{"formula": "Cu2Ag5", "sg": "C2/m", "case": "on the lattice of Pt2Ag5", "xc": "PBEsol", "frequency of the lowest Γ-point optical mode (negative values denote imaginary frequencies) [cm-1]": 64.52}